Computed values

According to PBE+U, Mn7SiO12 [I4_1/acd, no. 142] has a bulk elastic modulus of 152 GPa.